| Compound | Space group | Case | Method | Result |
|---|---|---|---|---|
| La3Rh3CdPb2 | Amm2 | - | r²SCAN | average volume per atom 23.8 A^3/atom |
| Y2Mn6O9 | C2/m, monoclinic | double counting: following, kelvin: 600 | PBEsol+DMFT at 600 K | smaller of the magnetic-ion shares of the valence and conduction band edge states in DMFT, taken as 0 when no gap exists or a wide band sets it 0.0 %; average long-lived magnetic moment of the Mn atoms from DMFT 4.8 μB |
| cubic antiperovskite Ba3SnO | - | - | r²SCAN | calculated energy gap 0.00 eV |
| Mn4Fe4N | I4/mmm, tetragonal | - | r²SCAN | ΔEf 0.04 eV/atom |
| PtIBr | Cm, monoclinic | - | r2SCAN+rVV10 | ρ 7.32 g/cm^3; energy relative to the most stable decomposition products 74 meV per atom; cohesive energy of the solid 3.18 eV/atom |
| Li3ScS3 | P63mc, hexagonal | - | r²SCAN | ΔEf -1.71 eV/atom |
| ThTe | Fm-3m, cubic | - | r2SCAN+rVV10 | magnetization M 0.00 Bohr magnetons per atom |
| BeScAlS4 | Pnma, orthorhombic | - | r2SCAN, on the structure from r2SCANh, of the electrons alone, at long wavelengths | n_r2SCAN 2.366; optical birefringence from the r2SCAN functional 0.108 |